monolayer GaSe/Sc(0001) interface / r2SCAN+rVV10 (remark: the sheet didn't stay whole) / energy per unit area to separate the interface into unrelaxed slabs: 4.680 J/m² / vertical separation d_z at the interface: 1.981 angstrom / contact work function: 3.693 eV / VL shift on addition of the two-dimensional layer: 1.181 eV
monolayer Bi2Te3/Cu(111) interface / r2SCAN+rVV10 / energy per unit area to separate the interface into unrelaxed slabs: 1.144 J/m² / vertical separation d_z at the interface: 2.292 angstrom / contact work function: 4.942 eV / VL shift on addition of the two-dimensional layer: -0.629 eV